Simulation summary

Q: What does r²SCAN give for a (001)-oriented CdIn35Bi35O surface [Pm, No. 6]?
A: The adsorption energy of whole H2O in r2SCAN is -0.55 eV.

Q: What does HSE give for Ag2Ga2SeS3 [C2, No. 5]?
A: The calculated least direct gap is 2.06 eV.

Task: estimate the RPBE result for a (100)-oriented Sc2CoNi2Si surface [C2/m, No. 12].
Answer: adsorption energy of N by RPBE -1.25 eV

Q: What does r²SCAN+rVV10 give for Na4Lu3In(P2S6)4 [R3]?
A: The density is 3.22 g/cm³, the energy above competing phases is 14 meV/atom and the cohesive energy is 4.01 eV/atom.